Simulation summary

ordered In0.75Ga0.25Lu [P4/mmm] | DFT-r2SCAN | reflectance at 589 nm 51.84 % | refractive index at 589 nm 3.200 | extinction coefficient at 589 nm 2.989 | refractive index at 193 nm 1.159 | extinction coefficient at 193 nm 2.201